Computed values

| Formula | Symmetry | Theory | Result |
|---|---|---|---|
| AlMgCaSiP | P3m1 | DD-RSH-CAM | calculated energy band gap 0.91 eV |
| CdPb<sub>2</sub>GeTe<sub>4</sub> | R-3m | hybrid DFT (HSE06) | calculated energy band gap 0.67 eV |
| BiLaO<sub>4</sub> | Cmc2<sub>1</sub> | DFT (r2SCAN) | mean atomic volume 15.0 Å3/atom |
| Pb<sub>8</sub>LiCs<sub>7</sub> | C2/c | r2SCAN+rVV10 | net spin moment 0.00 Bohr magnetons per atom |
| GaZn<sub>3</sub>Y<sub>4</sub> | R-3m | r2SCAN, from the Fermi surface | mean plasma frequency 3.56 eV |
| TiMgON | P4/mmm | DFT (r2SCAN) | bulk elastic modulus 213 GPa |
| Li3O | R-3c | DFT (r2SCAN) | mean atomic volume 17.7 Å3/atom |
| Rb4CaO3 | Cc | DFT (r2SCAN) | mean atomic volume 22.4 Å3/atom |